{"formula": "Tl3Cu2O4", "sg": "C2/c, No. 15", "xc": "DFT (r2SCAN)", "formation energy [eV per atom]": -0.70}